First-principles data

With r2SCAN, we obtain for rhombohedral ordered Mg₀.₂Zn₀.₈Se₀.₄Te₀.₆ in R3m, no. 160 an average electron effective mass of 0.14 m0.
With TASK, we obtain for rhombohedral Pb₃CdS₂Se₂ in R3m, no. 160 (-1.5% biaxial strain parallel to (112̄0)) an average electron effective mass of 0.27 m0.
Calculations on rhombohedral Pb₂Y₂ZnW₂O₁₂ in R3̄, no. 148 with PBEsol yield an average electron effective mass of 1.63 m0.
With HSE06+D3, we obtain for β-O in R3̄m, no. 166 (-2% biaxial strain parallel to (0001)) an average electron effective mass of 2.53 m0.
With HSE06, we obtain for hexagonal MgHgZnSe₃ in P6₃mc, no. 186 (at 6 GPa) an average electron effective mass of 0.12 m0.
Calculations on Y2Zr2O7 in C2/m with r2SCAN yield an average electron effective mass of 0.51 m0.
Calculations on hexagonal Xe in P6₃/mmc, no. 194 (at 4.5 GPa) with r2SCAN+D3(BJ)-ATM+SOC yield an average electron effective mass of 0.49 m0.
Calculations on paraelectric LiTaO₃ with r2SCAN (remark: doubtful) yield an average electron effective mass of 0.65 m0.
Calculations on triclinic SbPS₂Se₂ in P1, no. 1 with TASK yield an average electron effective mass of 0.32 m0.
With PBEsol, we obtain for monoclinic ZnSc₂SnN₄ in Pm, no. 6 (using the ZnGa₂SnN₄ cell parameters) an average electron effective mass of 0.24 m0.
With PBEsol, we obtain for trigonal BaBe₂ZnB₂O₆F₂ in P3̄, no. 147 (at 8 GPa) an average electron effective mass of 0.66 m0.
With r2SCAN, we obtain for monoclinic LiGe₂P₃ in Cc, no. 9 an average electron effective mass of 0.25 m0.
Calculations on monoclinic Li₃Y₃Pd₂PtSi₃ in Cc, no. 9 with PBEsol yield an average electron effective mass of 0.74 m0.
Calculations on monoclinic ordered KGeBr₂I₀.₅Cl₀.₅ in Pm, no. 6 with PBEsol (remark: doubtful) yield an average electron effective mass of 0.38 m0.
Calculations on rhombohedral Ti₂Si₅C₇ in R3m, no. 160 with r2SCAN yield an average electron effective mass of 0.52 m0.
Calculations on Cu2HgSiS4 in I-42m (at 6 GPa) with HSE06 yield an average electron effective mass of 0.23 m0.
Calculations on cubic Cs₂NaNF₆ in Fm3̄m, no. 225 with PBEsol yield an average electron effective mass of 1.49 m0.
Calculations on triclinic C₁₁H₁₃ClN₂O in P1̄, no. 2 (+0.5% [100] uniaxial strain) with r2SCAN+D3(BJ) (remark: doubtful) yield an average electron effective mass of 5.19 m0.
Calculations on orthorhombic Ba₂SnTeS₆ in Pmn2₁, no. 31 with PBEsol yield an average electron effective mass of 0.71 m0.
With LAK, we obtain for monoclinic BiSeI in P2₁/m, no. 11 (ε_biax = +1% in the (100) plane, all other strains zero) an average electron effective mass of 0.28 m0.
With HLE17, we obtain for monoclinic Mg₃La₂LuN₃O₃ in C2/m, no. 12 an average electron effective mass of 0.80 m0.
With GLLB-SC, we obtain for Ca2Zn4S5Te in P3 an average electron effective mass of 0.20 m0.
Calculations on rhombohedral In₂ScB₂N₅ in R3m, no. 160 (using the In₂GaB₂N₅ cell parameters) with PBEsol yield an average electron effective mass of 0.28 m0.
Calculations on monoclinic NaH₂I in P2₁/m, no. 11 with r2SCAN+D3(BJ) yield an average electron effective mass of 0.54 m0.